crystal	system	theory	remark	result
bare CoSi2(111), ending in a Si-Co-Si trilayer	reaction BuSH → C4H8* + HS* + H* (in which further bonds part too; BuSH = butanethiol), 1.10 nm² cell	RPBE//r2SCAN+rVV10	r2SCAN+rVV10 missed its lab check on barriers; a structure isn't fully relaxed	activation barrier (from the adsorbed state) 1.17 eV; transition-state energy (relative to the separated reactants) 1.01 eV
otherwise H-covered Ge(001) with a (2×1) reconstruction	reaction SbH3(g) → SbH2* + H* (dissociative adsorption) at the two atoms of one dimer (bare Ge and bare Ge), in-plane supercell area 2.56 nm²	HSE06-D3(BJ)//r2SCAN+rVV10	r2SCAN+rVV10 missed its lab check on barriers	activation barrier (from the adsorbed state) 0.59 eV; transition-state energy (relative to the separated reactants) -0.35 eV; reverse barrier 1.91 eV
GaN(11-20) clean surface	reaction NH3(g) → NH2* + H* (dissociative adsorption; NH2 goes to the Ga atom and H to the N atom) at two bonded surface atoms (bare Ga and bare N), in-plane supercell area 1.14 nm²	rev-vdW-DF2//r2SCAN+rVV10	r2SCAN+rVV10 missed its lab check on barriers	activation barrier (from the adsorbed state) 1.36 eV; transition-state energy (relative to the separated reactants) -0.26 eV; reverse barrier 0.95 eV
amorphous Al2O3 with 7.2 OH per 100 Å² of surface	reaction O-H* + Mo(PhEt)2 → O-Mo(PhEt)(PhEt·H)* (Mo(PhEt)2 = bis(ethylbenzene)molybdenum) at a full inhibitor layer of bis(dimethylamino)dimethylsilane (bound by SiMe2(NMe2)2 + H* → SiC4H12N* + C2H7N; 1.8 per nm²), in-plane cell area 1.11 nm²	rev-vdW-DF2//r2SCAN+rVV10	not checked against measurements; a spectator ligand has slipped on or left its metal; an unconfirmed saddle; crowded by its periodic images; one patch of a glass that a learned potential made; the slab has a lower form	activation barrier (from the adsorbed state) 3.25 eV
W(110), with half a layer of O in threefold hollows (2×1)	reaction HfCl4 → HfCl3* + Cl* (dissociative adsorption), 1.13 nm² cell	r2SCAN+rVV10	this method missed its lab check on barriers	activation barrier (from the adsorbed state) 0.02 eV; transition-state energy (relative to the separated reactants) -2.16 eV; reverse barrier 0.19 eV; overall barrier (largest rise from any state to a later one) 0.02 eV
Cu2O(100) with 5.6 bridging OH per nm² (a model of copper's native oxide)	reaction C3H9OSi* + H* → C3H10OSi at a full inhibitor layer of (dimethylamino)trimethylsilane (bound by SiMe3(NMe2) + H* → SiC3H9* + C2H7N; 2.8 per nm²), 1.43 nm² cell	rev-vdW-DF2//r2SCAN+rVV10	r2SCAN+rVV10 missed its lab check on layers' densities and losses; a lower path may exist; an unconfirmed saddle	activation barrier 1.85 eV
bare Ru(0001)	etch step HF(g) → F (on 3 Ru) + H (on 3 Ru) (HF breaking its H-F bond), 1.01 nm² cell	RPBE//r2SCAN+rVV10	not checked against measurements	activation barrier (from the adsorbed state) 0.46 eV; transition-state energy (relative to the separated reactants) 0.55 eV; reverse barrier 0.96 eV; overall barrier (largest rise from any state to a later one) 0.55 eV
model native oxide of W: a-WO3, 4.1 OH nm⁻²	reaction O-H* + Hf(MeCp)2Me(OMe) → O-Hf(MeCp)2(OMe)* + CH4 (Hf(MeCp)2Me(OMe) = methoxo(methyl)bis(methylcyclopentadienyl)hafnium), in-plane cell area 1.46 nm²	optB88-vdW//r2SCAN+rVV10	r2SCAN+rVV10 missed its lab check on barriers; an approximate top, which may be no true saddle; one patch of a glass that a learned potential made	activation barrier (from the adsorbed state) 0.60 eV; transition-state energy (relative to the separated reactants) -0.94 eV